Calculated properties

[rev-vdW-DF2] elementary step cyclo[C(C)CHCHCHCH]* → cyclo[C(C)CCHCHCH]* + H* on the Ir(211) surface (remark: not checked against measurements): reaction energy at infinite separation of the adsorbed species = -0.04 eV
[r2SCAN+rVV10] amorphous HfO2 with 6.7 OH per nm², carrying the product of O-H* + RuCp2 → O-Ru(C5H5)* + CpH, reaction Ru(C5H5)* + H2 → RuH* + CpH, 1.19 nm² cell (remark: not checked against measurements; a structure isn't fully relaxed; one patch of a glass that a learned potential made; the reference surface relaxed to a lower form): ΔE, separated reactants → separated products = 3.59 eV
[r2SCAN+rVV10] hydrogen-passivated Si0.5Ge0.5(100)-(2×1) surface with a single H on every dimer atom, reaction PCl3 → PCl2* + Cl* (opening one of the surface's Si-Ge bonds), 1.22 nm² cell (remark: not checked against measurements; one random arrangement of the alloy): ΔE_rxn (separated reactants → adsorbed products, surface annealed) = -0.93 eV
[RPBE//rev-vdW-DF2] reaction between adsorbed Rh(acac)3 and one O adatom that leaves Rh(CH3C(O)CHC(CH2)O)(acac)2 and OH bound to Rh(111), acac: acetylacetonate (remark: this method puts whole depositions too far uphill): reaction energy at infinite separation of the adsorbed species = 0.53 eV
[optB88-vdW//r2SCAN+rVV10] bare Ru(0001), reaction Hf(NO3)4 → HfN4O12* (with its ring open) at a full inhibitor layer of acetylacetone (enol) (bound by Hacac → C5H7O2* + ½ H2; 2.5 per nm²), 1.57 nm² cell (remark: not checked against measurements; the inhibitors move aside, over an unknown barrier): energy of the adsorbed products relative to the separated reactants = -3.88 eV
[optB88-vdW//rev-vdW-DF2] the reaction N2H4* → 2 NH2* on Mo(110) precovered with 1.7 PhEt per nm², 1.75 nm² cell, PhEt: ethylbenzene (remark: not checked against measurements; the search may have missed a lower arrangement of the layer): reaction energy at infinite separation of the adsorbed species = -2.89 eV
[PBE0-D3(BJ) on r2SCAN+rVV10 geometries] amorphous SiBCN with 8% H (modelled as Si28B24N54C8H10), reaction Si-N + HF → Si-F + H-N of one molecule with one Si-N bond, at one 1.8 Å bond picked for a low transition state, with the attacked Si bonded to 3 N and 1 C, and the leaving N to 3 Si at angles of 100° and 107° to the bond (remark: the same calculation in r2SCAN+rVV10 missed its lab check on reaction energies; the glass is a bond-switching model; this glass's gap and easiest reactions may be those of defects; the attacked bond doesn't fully break): energy of reaction from the separated gas molecule and glass, negative when energetically favored = -0.86 eV
[r2SCAN+rVV10] F-covered Pt(111) (0.9 F atoms per nm² on the terrace), etch step *PtF3 + *F → PtF4(g) (the Pt is an adatom, and takes F from the terrace), 1.07 nm² cell (remark: not checked against measurements; its electronic state is in doubt): surface reaction energy before product desorption = -0.11 eV
[ωB97M-V//r2SCAN+rVV10] hydroxylated monoclinic ZrO2(-111), with 4.5 bridging OH per nm², reaction O-H* + Hf(NMe2)4 → O-Hf(NMe2)3* + HNMe2 (Hf(NMe2)4 = tetrakis(dimethylamido)hafnium) at a full inhibitor layer of butanal (bound by butanal + H* → C4H9O*; 3.0 per nm²), less one molecule per cell,, 1.33 nm² cell (remark: not checked against measurements): energy of the adsorbed products relative to the separated reactants = -2.44 eV
[r2SCAN+rVV10//rev-vdW-DF2] dissociation of adsorbed RuCl2(CO)3 into adsorbed RuCl2(CO)2 and adsorbed CO on the Ru/Si-terminated (110) surface of CsCl-type RuSi (remark: this method puts whole depositions too far uphill): reaction energy at infinite separation of the adsorbed species = -0.89 eV
[optB88-vdW//rev-vdW-DF2] the reaction CoCp(CO)2* + H* → Co(CO)2* + CpH* on Si-terminated CoSi2(111) (remark: this method puts whole depositions too far uphill): reaction energy at infinite separation of the adsorbed species = -0.85 eV
[r2SCAN+rVV10] otherwise clean Si(001)-(2×1) with one Sn substituent in the nearest equivalent top site unbonded to the site, reaction Cl* + H* → HCl(g) (recombinative desorption) at the two atoms of one dimer (Si-Cl and Si-H), 2.36 nm² cell (remark: not checked against measurements): reaction energy with products at infinite separation = 2.88 eV
[r2SCAN+rVV10] clean Co(0001) surface, reaction Zr(NMe2)4 → C8H23N4Zr* + H* (by C-H scission; Zr(NMe2)4 = tetrakis(dimethylamido)zirconium), 0.84 nm² cell (remark: not checked against measurements): ΔE_rxn (separated reactants → adsorbed products, surface annealed) = -3.06 eV
[r2SCAN+rVV10//rev-vdW-DF2] the reaction CH2NH2* → CH2* + NH2* on Si-terminated Mo3Si(110) (remark: not checked against measurements): reaction energy at infinite separation of the adsorbed species = -0.24 eV
[r2SCAN+rVV10] hydrogen-free a-SiOC containing 9 at.% carbon (Si42C10O64 cell), reaction Si-C + NH3 → Si-NH2 + H-C of one molecule with one Si-C bond, at one 1.94 Å bond picked for a low transition state, with the attacked Si bonded to 3 O and 1 C, and the leaving C to 4 Si at angles of 106°, 110° and 114° to the bond (remark: this method missed its lab check on reaction energies; the glass is a bond-switching model): energy of reaction from the separated gas molecule and glass, negative when energetically favored = -0.75 eV
[optB88-vdW//r2SCAN+rVV10] TiN(100) (clean surface), reaction MoO2Cl2 → MoO2Cl* + Cl* at a full inhibitor layer of thiophene (bound by thiophene → C4H3S* + ½ H2; 3.9 per nm²), 1.78 nm² cell (remark: not checked against measurements; its electronic state is in doubt; other bonds change too): energy of the adsorbed products relative to the separated reactants = -1.86 eV
[optB88-vdW//rev-vdW-DF2] reaction AlH(dmap)* → Al(dmap)* + H* on Al-terminated θ-CuAl2(001), dmap: 1-dimethylamino-2-propoxide (remark: this method puts whole depositions too far uphill): reaction energy at infinite separation of the adsorbed species = 0.36 eV
[r2SCAN+rVV10//rev-vdW-DF2] the reaction iPr-amd* + H2O2* → HiPr-amd* + OOH* on Cu(111), HiPr-amd: N,N'-diisopropylacetamidine, iPr-amd: N,N'-diisopropylacetamidinate (remark: not checked against measurements): reaction energy at infinite separation of the adsorbed species = -0.33 eV
[rev-vdW-DF2//r2SCAN+rVV10] Si(100)-(2×1), with one OH and one H on each dimer, and every OH on the same side of the row, reaction O-H* + MoO2Cl2 → O-MoOCl2(OH)*, 1.18 nm² cell (remark: not checked against measurements): energy of the adsorbed products relative to the separated reactants = -0.82 eV
[r2SCAN+rVV10//rev-vdW-DF2] reaction NH3* + Cl* → NH2* + HCl* on Si-terminated ZrSi2(021) (axes c < a < b) (remark: not checked against measurements): reaction energy at infinite separation of the adsorbed species = 0.96 eV
[optB88-vdW//rev-vdW-DF2] surface step Al(C2H5)* + H* → Al* + C2H6* on the Al/Co-terminated CoAl(110) surface (remark: this method puts whole depositions too far uphill): reaction energy at infinite separation of the adsorbed species = 0.80 eV
[r2SCAN+rVV10] clean TiC(100) slab, etch step HCl(g) → Cl (on 1 Ti) + H (on 1 C) (HCl breaking its H-Cl bond), 1.21 nm² cell (remark: not checked against measurements): E(product) − E(separated reactants) = -1.28 eV
[rev-vdW-DF2] the reaction Sc(CH3CH(CH2)CH3)Br2* + H* → ScBr2* + CH3CH(CH3)CH3* on Al/Sc-terminated Al3Sc(111) (remark: this method puts whole depositions too far uphill): reaction energy at infinite separation of the adsorbed species = 0.01 eV
[r2SCAN+rVV10//rev-vdW-DF2] Al(CH3)ClF* → Al(CH3)Cl* + F* on Al/Rh-terminated RhAl(110) (remark: this method puts whole depositions too far uphill): reaction energy at infinite separation of the adsorbed species = 0.79 eV
[RPBE//rev-vdW-DF2] MoCl5* + Si* -> MoCl4* + SiCl* step on the Si-terminated tetragonal MoSi2(112) slab (remark: this method puts whole depositions too far uphill; the surface itself rearranges): reaction energy at infinite separation of the adsorbed species = -0.09 eV
[r2SCAN+rVV10//rev-vdW-DF2] the reaction (Cp)* → CHCHCHCHCH* on Si-terminated NiSi2(111) (remark: not checked against measurements): reaction energy at infinite separation of the adsorbed species = 0.29 eV
[rev-vdW-DF2] reaction Mo((CH3)3CN)2(HN(CH3)2)N* → Mo((CH3)3CN)2N* + HN(CH3)2* on Mo/N-terminated β-Mo2N(001) (remark: this method puts whole depositions too far uphill; the program warned about an electronic state): reaction energy at infinite separation of the adsorbed species = -0.75 eV
[r2SCAN+rVV10] BPSG with an atomic ratio B:P:Si = 3:2:14 (modeled as Si28B6P4O75), reaction B-O + NH3 → B-NH2 + H-O of one molecule with one B-O bond, at one 1.36 Å bond picked as typical, with the attacked B bonded to 3 O, and the leaving O to 1 B and 1 Si at an angle of 127° to the bond (remark: this method missed its lab check on reaction energies; the glass is a bond-switching model): energy of reaction from the separated gas molecule and glass, negative when energetically favored = -0.02 eV
[r2SCAN+rVV10] phosphosilicate glass with one P to eight Si (modelled as Si32P4O74), reaction P-O + HCl → P-Cl + H-O of one molecule with one P-O bond, at one 1.56 Å bond picked as typical, with the attacked P bonded to 4 O, and the leaving O to 1 P and 1 Si at an angle of 144° to the bond (remark: this method missed its lab check on reaction energies; the glass is a bond-switching model): energy of reaction from the separated gas molecule and glass, negative when energetically favored = 0.54 eV
[optB88-vdW//rev-vdW-DF2] cleavage of iodine from surface-bound SiFI3, with SiFI2 and I both staying adsorbed, on tetragonal WSi2(112) terminated by silicon (remark: not checked against measurements; the surface itself rearranges): reaction energy at infinite separation of the adsorbed species = -1.56 eV
[r2SCAN+rVV10//rev-vdW-DF2] Al(CH3)Br2* → AlBr2* + CH3* on Al-terminated γ-TiAl(110) (remark: this method puts whole depositions too far uphill; the slab's lower magnetic state isn't used): reaction energy at infinite separation of the adsorbed species = 0.30 eV
[optB88-vdW//r2SCAN+rVV10] model Ru native oxide: disordered RuO2 overlayer on Ru(0001), 3.8 OH per nm², reaction OH* + BuPO3H2 → O2P(OH)Bu* + H2O (BuPO3H2 = butylphosphonic acid), 1.57 nm² cell (remark: not checked against measurements; its electronic state is in doubt; one patch of a glass that a learned potential made; the path is probably at a poor site): energy of the adsorbed products relative to the separated reactants = -1.87 eV, ΔE, separated reactants → separated products = -0.74 eV, desorption energy of the gaseous by-product = 1.14 eV